Compound & Space group & Theory & Remark & Result & measured \\
\hline
HfTa$_{2}$Al$_{2}$ & P4/mbm & r2SCAN meta-GGA & - & density of states at the Fermi level 0.48 per eV per atom & - \\
Ca2 Mo1 O6 Ti1 & P2_1/c & r2SCAN+U & - & Curie–Weiss θ -18 K & - \\
Ca6GaN5 & P63/mcm & r2SCAN meta-GGA & - & V$_{zz}$(Ca) 2.98 ×10²¹ V/m²; Ca-site field-gradient asymmetry parameter 0.57; absolute value of the nuclear quadrupole coupling constant of calcium 2.94 MHz; highest Ca NQR frequency 0.609 MHz; V$_{zz}$(Ga) 22.4 ×10²¹ V/m²; Ga-site field-gradient asymmetry parameter 0.00 & - \\
CsPbI$_{2}$F & P4/mmm & r2SCAN+rVV10 & - & closest Pb–F contact distance 2.35 Å; closest Pb–I contact distance 3.22 Å; closest Cs–I contact distance 3.99 Å & - \\
langasite-type Pb$_{3}$Mn$_{3}$(TeO$_{6}$)(PO$_{4}$)$_{2}$ & - & r2SCAN+U & - & calculated E$_{g}$^dir 2.80 eV; calculated band-gap energy (incl. SOC) 2.40 eV & - \\
YbFe$_{2}$O$_{4}$ & C2/m & HSE06 hybrid DFT & - & largest magnitude of the magnetisation integrated over one Fe-centred atomic sphere 3.67 Bohr magnetons; largest magnitude of the magnetisation integrated over one Yb-centred atomic sphere 0.98 Bohr magnetons; largest magnitude of the magnetisation integrated over one O-centred atomic sphere 0.18 Bohr magnetons & - \\
V$_{3}$O$_{4}$F$_{2}$ & Pmn2$_{1}$ & r2SCAN+U shifted to the HSE06 gap & - & calculated offset of the absorption onset above the band gap 0.42 eV; direct optical absorption onset E$_{onset}$ at 10 μm⁻¹ 1.72 eV; direct-transition absorption coefficient α(589 nm) 34 per μm; theoretical maximum power conversion efficiency of a 0.5 μm thick solar cell from direct absorption 20.1 % & - \\
CsK$_{3}$ZnSb$_{2}$ & P6$_{3}$/mmc & r2SCAN+rVV10 & - & E(VB) − E(VB−1) 0.00 eV & - \\
MnNi$_{9}$Cu$_{2}$ & P4/mmm & r2SCAN meta-GGA & - & stiffness coefficient c$_{11}$ 267 GPa; stiffness coefficient c$_{12}$ 168 GPa; stiffness coefficient c$_{13}$ 164 GPa; stiffness coefficient c$_{33}$ 267 GPa; stiffness coefficient c$_{44}$ 132 GPa; stiffness coefficient c$_{66}$ 133 GPa & - \\
La2Au3ZnGa4 & P-4m2 & r2SCAN meta-GGA & - & width of the photon-energy range with hyperbolic dispersion 0.00 eV; mean imaginary part of the interband dielectric function from 800 to 2500 nm 28 & - \\
Sr$_{2}$PdCu & P2$_{1}$/m & r2SCAN meta-GGA & - & density of states at the Fermi level 0.45 per eV per atom & - \\
Ba$_{2}$AlSnTe$_{5}$ & Cmc2$_{1}$ & r2SCAN+rVV10 & - & V$_{zz}$(Al) -1.03 ×10²¹ V/m²; Al-site field-gradient asymmetry parameter 0.60; absolute value of the nuclear quadrupole coupling constant of aluminum 3.64 MHz; highest Al NQR frequency 1.03 MHz; V$_{zz}$(Sn) -4.60 ×10²¹ V/m²; Sn-site field-gradient asymmetry parameter 0.21 & - \\
IrGa$_{2}$ & Cmcm & r2SCAN meta-GGA & - & real part of the dielectric function at 633 nm 11; ε$_{2}$ at 633 nm 12 & - \\
YPdIn$_{2}$ & I4mm & r2SCAN meta-GGA & metallic, and in good metals electrons carry most of the heat & K/G 2.01; longitudinal wave speed c$_{L}$ 4.30 km/s; transverse sound velocity 2.35 km/s; average speed of sound 2.62 km/s; T$_{Debye}$ 280 K; κ$_{min}$ 0.64 W/m-K & - \\
Mg$_{6}$Pd & Cmcm & r2SCAN meta-GGA & - & closest Mg–Pd contact distance 2.71 Å & - \\
SrMgAl$_{2}$ & Cmcm & r2SCAN meta-GGA & - & real part of the dielectric function at 633 nm -6.3; ε$_{2}$ at 633 nm 22 & - \\
MgPt6Ge & P4/mmm & r2SCAN meta-GGA & - & formation energy from the elements -0.45 eV/atom & - \\
KHClF & Ima2 & r2SCAN meta-GGA & - & calculated E$_{g}$^dir 5.80 eV & - \\
Cu2ZnSiTe3S & Cm & r2SCAN meta-GGA & - & incompressibility 62 GPa & - \\
Ba2Mg4InGa3 & P-4m2 & r2SCAN meta-GGA & - & ε$_{2}$^inter(0.5 eV) 57; ε$_{2}$^inter(0.75 eV) 36; ε$_{2}$^inter(1 eV) 26; ε$_{2}$^inter(1.25 eV) 14; ε$_{2}$^inter(1.5 eV) 8.9; ε$_{2}$^inter(2 eV) 13 & - \\
Ge3Te2Se & Pmmn & r2SCAN+rVV10 & - & effective hole mass parallel to a 0.055 m_0; hole effective mass along the b axis 0.18 m_0; m$_{h}$* (∥ c) 0.47 m_0 & - \\
YRh$_{3}$C & Pm-3m & r2SCAN meta-GGA & metallic, and in good metals electrons carry most of the heat & electronic thermal conductivity from the Wiedemann–Franz law at 300 K 29 W/m-K; K/G 2.59; longitudinal wave speed c$_{L}$ 5.82 km/s; transverse sound velocity 2.94 km/s; average speed of sound 3.30 km/s; T$_{Debye}$ 404 K; κ$_{min}$ 1.1 W/m-K & - \\
Hf$_{2}$Ga$_{2}$Al & Fdd2 & r2SCAN meta-GGA & - & resistivity × MFP, worst axis 22.3 ×10⁻¹⁶ Ω m² & - \\
Pd$_{5}$ZnSi & P4/mmm & r2SCAN meta-GGA & - & Fermi-level DOS projected onto Pd 4d orbitals (per eV per Pd atom) 0.24; Fermi-level DOS projected onto Zn 3d orbitals (per eV per Zn atom) 0.016; Fermi-level DOS projected onto Si 3p orbitals (per eV per Si atom) 0.51 & - \\
Ga2O3 & P63/mmc & r2SCAN meta-GGA & - & G-modulus 85.2 GPa; tensile modulus 226 GPa; Poisson's ratio ν 0.33; density 6.11 g/cm3; bulk modulus (K) 214 GPa; A^U 0.73 & Ga2O3 (α, R-3c): density 6480 kg/m³; Ga2O3 (β, C2/m): shear modulus 88 GPa (298 K, Voigt average of measured single-crystal stiffnesses), Young's modulus 261 GPa (single crystal, nanomechanical resonators), Poisson's ratio 0.295 (298 K, Voigt average of measured single-crystal stiffnesses), bulk modulus 185 GPa (single crystal) \\
YFe$_{2}$O$_{4}$ & C2/m & r2SCAN+U & - & stiffness coefficient c$_{44}$ 78.2 GPa; stiffness coefficient c$_{55}$ 74.8 GPa; stiffness coefficient c$_{66}$ 56.2 GPa; stiffness coefficient c$_{15}$ 8.0 GPa; stiffness coefficient c$_{25}$ -5.6 GPa; stiffness coefficient c$_{35}$ -6.3 GPa & - \\
Mn$_{4}$P$_{6}$N$_{12}$S & I-43m & r2SCAN meta-GGA & - & highest spin moment in any atom-centred sphere 4.02 Bohr magnetons; average spin splitting in the highest 1 eV of occupied states 0.071 eV; mean spin splitting ⟨ΔE$_{s}$⟩ of the empty bands (lowest 1 eV) 0.025 eV; min E(other magnetic orders) − min E(altermagnetic orders) 1.7 meV per magnetic atom & - \\
WMo5Rh6 & Cmmm & r2SCAN meta-GGA & - & small-sphere absorption in water over the 400–700 nm range 7.2 μm²/μm³; small-sphere absorption in water over the 700–1350 nm range 2.9 μm²/μm³ & - \\
VNi$_{4}$Pt$_{3}$ & I4/mmm & r2SCAN meta-GGA & - & ε$_{2}$^inter(3 eV) 14; ε$_{2}$^inter(5 eV) 5.5 & - \\
SrZr(PO$_{4}$)$_{2}$ & P-1 & r2SCAN meta-GGA & - & Bader partial charge averaged over Sr sites 1.72 e; Bader partial charge averaged over Zr sites 2.78 e; Bader partial charge averaged over P sites 3.88 e; Bader partial charge averaged over O sites -1.53 e & - \\
CsNpF5 & C2/c & r2SCAN+U & - & highest spin moment in any atom-centred sphere 2.53 Bohr magnetons; average spin splitting in the highest 1 eV of occupied states 0.000 eV; mean spin splitting ⟨ΔE$_{s}$⟩ of the empty bands (lowest 1 eV) 0.00 eV; min E(other magnetic orders) − min E(altermagnetic orders) 0.0 meV per magnetic atom & - \\
Ca2Mg6Ge3 & P-62m & r2SCAN meta-GGA & - & G-modulus 25.1 GPa; tensile modulus 63.4 GPa; Poisson's ratio ν 0.27; density 2.83 g/cm3; bulk modulus (K) 45.0 GPa; A^U 0.49 & - \\